When non-polar orthorhombic (Pbcn) Hf0.5Zr0.5O2 with Ga on 6.25% of the cation sites and Ta on 6.25% of the cation sites (stress-free, one quasi-random Hf14Zr14Ga2Ta2O64 cell) is calculated with r2SCAN (remark: not checked against measurements), the computed band gap E_g (counting any defect levels) is 4.59 eV.